When a (10-10)-oriented surface of Ba-Rh-In compound BaRh2In [P63/mmc, no. 194] (slab thickness = 12.0 Å) is calculated with r2SCAN+D3(BJ)-ATM, the E_surf is 1.37 J m⁻².
When a (11-20)-oriented surface of barium gold germanide (BaAuGe) [P-6m2, no. 187] (slab thickness = 6.7 Å) is calculated with r2SCAN meta-GGA, the E_surf is 0.74 J m⁻².
When the (100) surface of ScZr2Co [Pnma] (15.4 Å film) is calculated with DFT-LDA (remark: doubtful: it includes the strain energy of another functional's geometry), the E_surf is 2.04 J m⁻².
We ran DFT (PBEsol) on V_Au× (next to 8 Au, 2 Mg and 2 Zr) in Mg-Zr-Au compound MgZrAu6 [C2/m, no. 12] (vs. pure elements, 32 atoms/cell) and found that its formation energy is 1.27 eV.
We ran PBEsol+DMFT on the Co-Cu compound Co3Cu4 [R-3m, no. 166] and found that its largest persistent d-electron local moment in the paramagnet is 1.029 μ_B and its highest instantaneous on-site magnetic moment of the d electrons is 1.664 μ_B.
When ordered Ba0.75Ca0.25(11-20) [P-6m2, no. 187] (slab thickness = 6.3 Å) is calculated with WC, the calculated band-gap energy is 0.00 eV.
We ran r2SCAN meta-GGA on Cs substituting for K in KH3O2 [P21/c] (1 in 8) and found that its a-axis length is 5.867 angstrom, its b-axis lattice constant is 5.828 angstrom, its c is 7.953 angstrom, its average bond length at the dopant site (18 nearest neighbors) is 3.062 angstrom and its per-atom volume change ΔV/V_0 is 4.091 %.
When a sheet of Zr3Se4Te2 is calculated with HSE06 hybrid DFT, the ionization potential is 5.38 eV.
When a two-dimensional crystal of hafnium zirconium tin sulfide (Hf2Zr2SnS10) [C2/m, no. 12] (layer count 2) is calculated with HSE06+D3(BJ), the m_e* is 0.44 m_e.
When V_I× (site 3 of 3) in ordered Rb0.8K0.2I [Immm, no. 71] (calculated in a cell of 30 atoms) is calculated with WC (remark: doubtful), the total magnetic moment per cell is 0.000 μ_B and the maximum atom-resolved spin moment is 0.000 μ_B.
When B substituting for C in Nb2AuC [P63/mmc] (1 in 8) is calculated with DFT (PBEsol), the energy of substitution is 0.54 eV.
We ran r2SCAN+D3(BJ) on Sb substituting for Se (site 3 of 7) in TiSn3SSe7 [Pm] (1 in 14) (remark: doubtful: a label or description may not fit the structure that was computed) and found that its energy of substitution is 1.44 eV.